{"formula": "La3Ag2Al7", "sg": "R-3m", "case": "neutral Al vacancy (6-fold site), 48-atom cell", "xc": "DFT-HSE06", "near-Fermi-level density of states (DOS, window half-width ≈ 0.4 eV) [states/eV per atom]": 0.374}
{"formula": "W3CrCN3", "sg": "P3m1", "case": "neutral N self-interstitial, vs. pure elements, 32 atoms/cell", "xc": "r2SCAN+rVV10", "formation enthalpy [eV]": 3.2}
{"formula": "CrRh", "sg": "P4/mmm", "case": "(110) surface, 9.2 Å film", "xc": "HISS", "net magnetic moment μ [μB/atom]": 1.9}
{"formula": "CrPd3Cu3", "sg": "P63/m", "case": "(0001) surface, 8.8 Å film", "xc": "DFT-PBEsol", "remark": "not the ground state", "electron work function [eV]": 5.0}
{"formula": "Ca2Ag2Te2ICl", "sg": "C2/m", "xc": "rev-vdW-DF2", "mean atomic volume [A^3/atom]": 30}
{"formula": "(101)-oriented SrNi2Ge2 surface", "sg": "I4/mmm", "case": "film 3.8 angstroms in thickness", "xc": "DFT-HSE06", "calculated bandgap [eV]": 0.0, "lab value": "bulk SrNi2Ge2 (ThCr2Si2 type, I4/mmm): band gap = 0 eV (a metal, no gap)"}
{"formula": "BaRu2O6", "sg": "P-31m", "case": "(11-20) surface, 10.6 Å film", "xc": "DFT-PBEsol", "calculated bandgap [eV]": 0.0}
{"formula": "(100)-oriented Zn2SnSiAs4 surface", "sg": "I-42m", "case": "film 8.5 angstroms in thickness", "xc": "DFT-PBEsol", "ionization potential (IP) [eV]": 4.9}